Computed values

Crystal; System; Method; Remark; Result
heavily Mo-doped In2O3 (Ia-3) with 1.56% substitution on the In sublattice (4.8×10²⁰ cm⁻³); periodic array of neutral dopants, site beside 6 O, at the undoped r2SCAN lattice, site symmetry -3, no spin-orbit coupling; DFT (r2SCAN); "not checked against measurements; another form is close in energy, and other methods may prefer it; dopant states pin the Fermi level, so the carrier count is an estimate"; "Fermi level above the conduction band edge (undoped host with as many electrons in rigid bands) 0.478 eV; density of states at the Fermi level (undoped host with as many electrons in rigid bands) 6.2e+20 per eV per cm³"
cubic BN (F-43m) containing 5.3×10²¹ cm⁻³ substitutional S on N sites (6.25% site fraction); periodic array of neutral dopants, at the undoped r2SCAN lattice, no spin-orbit coupling; TASK on r²SCAN geometries; "not checked against measurements; the Fermi level is uncertain"; Fermi level above the conduction band edge 1.097 eV